a-In-Ga-O (cation ratio In:Ga = 2:1), In atom (bonded to 6 O; 3.03 Å from the defect) at an O vacancy holding one H (charge -1; as H on metal; the missing O was bonded to 1 In and 2 Ga; nearest metals Ga at 1.8 Å, Ga at 2.0 Å, In at 2.4 Å, Ga at 2.8 Å and In at 3.1 Å) | r2SCAN meta-GGA (remark: such values missed their lab check, which had only other elements; a learned potential made the glass; it may ionize in a larger cell; metals trap two of the electrons, and in HSE06 such forms are almost never as stable as charge +1) | QCC C_Q for In-115 -153 MHz | quadrupolar asymmetry 0.48
a-In-Zn-O (cation ratio In:Zn = 2:1), In atom (bonded to 6 O at 2.15 to 2.30 Å), quenched, defect-free, sample ID 5 | LAK on r2SCAN geometries (remark: such values missed their lab check, which had only other elements; a learned potential made the glass) | QCC C_Q for In-115 90 MHz
a-In-Zn-O (cation ratio In:Zn = 5:1), In atom (bonded to 5 O; 3.69 Å from the defect) at interstitial H (charge -1; as H on metal; nearest metals In at 1.8 Å, In at 1.9 Å, In at 3.0 Å, In at 3.5 Å and Zn at 3.6 Å) | LAK on r2SCAN geometries (remark: such values missed their lab check, which had only other elements; a learned potential made the glass; usually not the lowest form at this charge) | QCC C_Q for In-115 214 MHz
amorphous In-Ga-Zn oxide (In:Ga:Zn = 3:1:1), In atom (with a share of the trapped electrons; neighbours O at 2.15, 2.17, 2.20, 2.21 and 2.39 Å; nearest metal In at 2.87 Å; 6.51 Å from the defect) at interstitial H (charge -1; as a hydroxyl; nearest metals Ga at 2.4 Å, Ga at 2.4 Å, In at 3.0 Å, In at 3.0 Å and Zn at 3.3 Å) | LAK on r2SCAN geometries (remark: such values missed their lab check, which had only other elements; a learned potential made the glass; metals trap two of the electrons, and in HSE06 such forms are almost never as stable as charge +1; includes a lasting rearrangement of the glass) | QCC C_Q for In-115 -121 MHz | quadrupolar asymmetry 0.52
amorphous mixed oxide of indium, gallium and zinc in the atomic proportions 10:1:1, In atom (with a share of the trapped electrons; neighbours O at 2.13, 2.14, 2.15 and 2.33 Å; nearest metal In at 2.74 Å; 4.39 Å from the defect) at interstitial H (charge -1; as a hydroxyl; nearest metals Ga at 2.4 Å, In at 2.6 Å, In at 2.7 Å, In at 2.7 Å and In at 3.2 Å) | HSE06 on r2SCAN geometries (remark: such values missed their lab check, which had only other elements; a learned potential made the glass; metals trap two of the electrons, and in HSE06 such forms are almost never as stable as charge +1; includes a lasting rearrangement of the glass) | QCC C_Q for In-115 -179 MHz | quadrupolar asymmetry 0.46